Simulation summary

crystal	symmetry	system	method	remark	electron affinity [eV]
HgI2	-	sheet	r2SCAN+rVV10	-	4.33
tetragonal Li2HgSiSe4	I-42m, No. 121	(100) surface plane, 11.4 Å thick film	HSE06	-	3.53
Ag2TeS2Se	Cmc21	(010) surface, 8.4 Å film	optB88-vdW	-	4.16
hexagonal ScSH	P-6m2, No. 187	(11-20) surface plane, 6.9 Å thick film	LDA	-	4.12
Sn2NiF6	P-3	(10-10) surface, 15.2 Å film	HSE06	-	2.66
orthorhombic Ga2AlN2P	Imm2, No. 44	(100) surface plane, 5.1 Å thick film	HSE06	-	3.74
rhombohedral Cd4HgSe2Te3	R3m, No. 160	(010) surface plane, 6.7 Å thick film	PBEsol	-	4.00
tetragonal lithium gallium oxide	I-42d, No. 122	(110) surface plane, 9.5 Å thick film	HISS	-	2.69
InGeGaTe3	P3m1	(11-20) surface, 6.3 Å film	WC	-	4.26
hexagonal K4MgCdSn2	P-6m2, No. 187	(11-20) surface plane, 5.2 Å thick film	HSE06	-	2.00
tetragonal magnesium boronitride	P4/mmm, No. 123	(110) surface plane, 6.5 Å thick film	r2SCAN	-	2.98
PbSnSSe	R3m	(11-20) surface, 10.5 Å film	PBEsol	doubtful: the cells may differ in a second way, such as a distortion that only some of them made, so their differences needn't come from the stated change	3.92
rhombohedral VSe2H	R3m, No. 160	sheet, 5-layer stack	vdW-DF3-opt1	doubtful	4.70
GdCuO2	-	(11-20) film, about 7 Å thick (on the ordered crystal's own axes), with Co for the outermost Gd	HSE06	-	3.84
fergusonite LuNbO4	C2/c	(010) surface, 16.2 Å film	rev-vdW-DF2	-	4.04
tetragonal CsAgBr2	P4/nmm, No. 129	(100) surface plane, 10.4 Å thick film	PBEsol	-	3.24
orthorhombic K2PdS2	Cmc2_1, No. 36	(010) surface plane, 22.9 Å thick film	PBEsol	-	2.91
Sn2S3Se	-	sheet	HSE06	-	5.02
trigonal MgAuP	P3m1, No. 156	(11-20) surface plane, 10.3 Å thick film	HISS+SOC	doubtful: this k-mesh is coarse for a metal	4.71
monoclinic CaVAs2O8	C2/m, No. 12	(100) surface plane, 8.0 Å thick film	HSEsol	-	6.13
monoclinic Pb4S3Se	P2_1/m, No. 11	(001) surface plane, 11.9 Å thick film	LDA	-	3.62
monoclinic SrCaO4	C2/m, No. 12	(010) surface plane, 4.7 Å thick film	HSE06	-	0.84
cubic NaBaHgBi	F-43m, No. 216	(110) surface plane, 5.7 Å thick film	r2SCAN+SOC	-	2.30
rhombohedral Cs2InBiI6	R-3, No. 148	(10-10) surface plane, 10.2 Å thick film	BEEF-vdW	-	4.21